DFT results

When N on S's site in NbS4 (C2/c) (site 8f at 0.23 0.31 0.76, in the growth that favours it most) is calculated with r2SCAN+rVV10 with HSE06 band edges, the formation energy (E_F = E_g/2) is 2.54 eV.
When Ir at infinite dilution in Hf3Si2 (P4/mbm) is calculated with r2SCAN meta-GGA (remark: it replaces Si; with a chemical potential of -1.33 eV for the replaced atom), the solution energy relative to the elemental solute is -0.58 eV.
When Mg_i in Bi2MgBa2 (Cmc21) (in the growth limit that most favours this defect) is calculated with r2SCAN+rVV10 with HSE06 band edges (remark: further charges may be stable), the formation energy (E_F = E_g/2) is 0.50 eV.
When the (101) surface plane of Fe2ZrSi2 (I4/mmm) (terminated by Si over Fe) is calculated with r2SCAN meta-GGA, the surface energy per unit area is 2.2 J m-2.
When a neutral O vacancy in Ba3Lu4O9 (R3) (site 9b at 0.11 0.76 0.47, O-rich) is calculated with r2SCAN meta-GGA, the defect formation energy (no ionic relaxation) is 6.72 eV and the change in total magnetization is 0.0 μ_B.
When the (110) surface of C15 NbCo2 (Fd-3m) (ending in half a plane of Co over NbCo) is calculated with r2SCAN meta-GGA, the vacuum work function is 4.3 eV.
When MoCuTeO6 (P21212) is calculated with r2SCAN+rVV10, the volume is 13 Å³ per atom.
When the (100) surface plane of Ba3Bi2P4O16 (C2/c) (terminated by Ba over O) is calculated with r2SCAN meta-GGA, the change in distance of the outermost Ba atoms from the slab midplane on relaxation is -0.30 angstrom.
We ran r2SCAN+rVV10 with HSE06 band edges on Mn_Sb in Sb2S3 (C2/m) (on the 4i (0.25, 0, 0.68) site) and found that its no. of unpaired e⁻ (charge +1) is 3, its no. of unpaired e⁻ (charge 0) is 4, its no. of unpaired e⁻ (charge -1) is 5, its no. of unpaired e⁻ (charge -2) is 4 and its no. of unpaired e⁻ (charge -3) is 5.
When F_Te in K2Te3 (Pnma) (Wyckoff 4c, x = 0.24, y = 0.25, z = 0.79, in the chemical potential limit that most favors the defect) is calculated with r2SCAN+rVV10 with HSE06 band edges, the formation energy (E_F = E_g/2) is 1.40 eV.
When the (021) surface plane of ordered Ga0.125Al0.875N (Cm) (terminated by Al4N4 over GaAl3N4 and, on the other side, terminated by GaAl3N4 over Al4N4) is calculated with r2SCAN meta-GGA, the surface energy γ̄ (mean of top and bottom surfaces) is 2.34 J m-2, the position of filled surface states above the valence band edge is 0.44 eV, the energy separation of unfilled surface states below the conduction-band bottom is 1.03 eV and the mean tensile surface stress τ (in-plane average) is -1.8 N/m.
We ran r2SCAN meta-GGA on the (10-11) surface plane of ZrYAs2 (R-3m) (terminated by As over Zr) and found that its vacuum work function is 5.1 eV.
When Mg_In in cubic In2ZnS4 (in the growth limit that most favours this defect) is calculated with r2SCAN with HSE06 band edges (remark: further charges may be stable), the charge-state +1 formation energy (E_F at the VB maximum) is 1.45 eV, the charge-state 0 formation energy (E_F at the VB maximum) is 1.42 eV and the charge-state -1 formation energy (E_F at the VB maximum) is 1.81 eV.
When F_Se in wurtzite MgSe is calculated with DD-RSH-CAM, the (+/0) defect level above the top of the valence band is 3.62 eV, the (+/0) defect level below the bottom of the conduction band is 1.01 eV, the (0/-) defect level above the top of the valence band is 3.89 eV and the (0/-) defect level below the bottom of the conduction band is 0.74 eV.
We ran r2SCAN meta-GGA on the (11-21) surface plane of SnPtEr (P-62m) (terminated by PtSn over Er) and found that its vacuum work function is 4.3 eV.
We ran r2SCAN+rVV10 with HSE06 band edges on Li on Zn's site in MgZnTeSe (R3m) and found that its (0/-) defect level above the top of the valence band is 0.11 eV and its (0/-) defect level below the bottom of the conduction band is 2.43 eV.